DFT results

Crystal; Symmetry; System; Method; Electron work function [eV]
GeSb₂Te₄ (10-11); R-3m; film thickness 7.3 Å; GGA-PBE; 4.45
beta-WP₂ (010); -; film thickness 11.1 Å; BLYP; 4.60